Q: What does rev-vdW-DF2 give for the band of the antisymmetric Si-O stretch of O bonded to two Si (one mode per cell) at the reacting site after the step O-H* + SiHCl3 → O-SiHCl2* + HCl on amorphous SiO₂ surface with 4.1 OH groups per nm² (1.5 nm² cell) (remark: one small patch, and a learned potential made the glass; the product may have lower forms)?
A: The mean length of the stretching bonds is 1.626 Å.

Q: What does rev-vdW-DF2 give for the band of the antisymmetric N-H stretch of NH2 bonded to Si (2 modes per cell) at the reacting site after the step N-H* + HfCl4 → N-HfCl3* + HCl on Si(100)-(2×1) with coadsorbed NH₂ and H (one pair per dimer, all NH₂ along one edge of the dimer row) (1.2 nm² cell) (remark: the product may have lower forms)?
A: The mean length of the stretching bonds is 1.022 Å.